Computed values

When ZrGeSb (P4/nmm) (uniaxially strained by +2% along [001]) is calculated with HISS, the softest optical mode frequency at q = 0 (negative if unstable) is 101.0 cm⁻¹.

When Zn2ZrAg (Amm2) is calculated with GGA-PBEsol, the softest optical mode frequency at q = 0 (negative if unstable) is 74.20 cm⁻¹, the electron-phonon mass enhancement parameter λ is 0.583 and the electron mean free path at room temperature is 4.296 nm.

We ran PET-MAD-S 1.6 (machine-learned potential) on HfIrCu (Cmcm) and found that its softest optical mode frequency at q = 0 (negative if unstable) is 91.84 cm⁻¹.

When antiperovskite InSc3N is calculated with HSE, the softest optical mode frequency at q = 0 (negative if unstable) is 155.8 cm⁻¹.

When GaNi2Mn (P4/mmm) is calculated with HSE (remark: doubtful: it relaxed to a cell whose proportions differ from the given one's by over 8%), the softest optical mode frequency at q = 0 (negative if unstable) is 157.0 cm⁻¹.

When Sc3La2P4As (Imm2) ((010) biaxial strain, ε = +0.8%) is calculated with GGA-PBEsol, the softest optical mode frequency at q = 0 (negative if unstable) is 58.26 cm⁻¹.

We ran GGA-PBEsol on Ga2Au2La (I4/mmm) and found that its softest optical mode frequency at q = 0 (negative if unstable) is 19.56 cm⁻¹.

We ran HSE on AlCuNi2 (I4/mmm) ((001) biaxial strain, ε = -1%) and found that its softest optical mode frequency at q = 0 (negative if unstable) is 197.5 cm⁻¹.

When Al4GaInN3P3 (Cm) (uniaxially strained by -1.5% along [100]) is calculated with r²SCAN, the softest optical mode frequency at q = 0 (negative if unstable) is 97.40 cm⁻¹.

We ran SevenNet-0 (machine-learned potential) on Ag4I3Br (I-42m) and found that its softest optical mode frequency at q = 0 (negative if unstable) is 25.61 cm⁻¹.

When MgCN2 (R-3m) is calculated with r²SCAN, the softest optical mode frequency at q = 0 (negative if unstable) is 261.3 cm⁻¹ and the 300 K lattice thermal conductivity (LTC) transverse to the c axis is 24.11 W/(m·K).

We ran r2SCAN+D3(BJ)-ATM on Na2PdO3 (C2/m) and found that its softest optical mode frequency at q = 0 (negative if unstable) is 147.9 cm⁻¹, its mean electronic dielectric constant ε_∞ is 5.550 and its long-wavelength refractive index n_∞ averaged over polarisation directions is 2.356.

We ran GGA-PBEsol on BiRuSe (P2_1/c) and found that its softest optical mode frequency at q = 0 (negative if unstable) is 69.50 cm⁻¹.

We ran optB88-vdW on CuO (P4_2/mmc) ((100) biaxial strain, ε = +4.5%) and found that its softest optical mode frequency at q = 0 (negative if unstable) is 161.0 cm⁻¹.

When PtSr3O4 (I4/mmm) is calculated with SOGGA11, the softest optical mode frequency at q = 0 (negative if unstable) is -65.53 cm⁻¹, the mean electronic dielectric constant ε_∞ is 4.917, the long-wavelength refractive index n_∞ averaged over polarisation directions is 2.217 and the optical anisotropy Δn (n_e − n_o) is -0.164.

We ran PET-OMat-S (machine-learned potential) on GaZnCuSr (R3m) and found that its softest optical mode frequency at q = 0 (negative if unstable) is 74.24 cm⁻¹.

When ZnRuBa2O6 (Fm-3m) (uniaxially strained by +1% along [111]) is calculated with r²SCAN (remark: not the ground state), the softest optical mode frequency at q = 0 (negative if unstable) is 116.6 cm⁻¹.

We ran GGA-PBEsol on Ga3Y2N5 (Imm2) and found that its softest optical mode frequency at q = 0 (negative if unstable) is 110.8 cm⁻¹.

We ran HSE on Ir7Ga (Fm-3m) and found that its softest optical mode frequency at q = 0 (negative if unstable) is 88.82 cm⁻¹.

We ran GGA-PBEsol on AlIn2N3 (P3m1) (at 10 GPa) and found that its softest optical mode frequency at q = 0 (negative if unstable) is 61.43 cm⁻¹, its average lattice thermal conductivity at room temperature is 65.59 W/(m·K), its 300 K lattice thermal conductivity (LTC) transverse to the c axis is 74.71 W/(m·K), its c-axis lattice thermal conductivity at room temperature is 47.35 W/(m·K) and its mean κ_lat of the monoisotopic crystal at room temperature is 66.00 W/(m·K).

When Ca2MoO5 (C2) is calculated with HSE, the softest optical mode frequency at q = 0 (negative if unstable) is 167.6 cm⁻¹.

When Sn4SeTe3 (R-3m) is calculated with GGA-PBEsol, the softest optical mode frequency at q = 0 (negative if unstable) is 30.42 cm⁻¹.

We ran r²SCAN on SnSi7 (Amm2) (uniaxially strained by +2.25% along [001]) and found that its softest optical mode frequency at q = 0 (negative if unstable) is 68.48 cm⁻¹, its average lattice thermal conductivity at room temperature is 49.38 W/(m·K) and its mean κ_lat of the monoisotopic crystal at room temperature is 54.83 W/(m·K).

When RbCeS2 (R-3m) (+1.2% uniaxial strain along [1-100]) is calculated with GGA-PBEsol, the softest optical mode frequency at q = 0 (negative if unstable) is 70.44 cm⁻¹.